DFT results

compound; space group; system; functional; density of states N(E) averaged over approximately EF ± 0.2 eV [states/eV per atom]
orthorhombic MgRhIn₂(001) slab; Cmcm; 16.8 Å film; MS-PBEl; 0.492
monoclinic Sc₆AsS₅(010) slab; C2/m; 16.5 Å film; DFT (r2SCAN); 0.448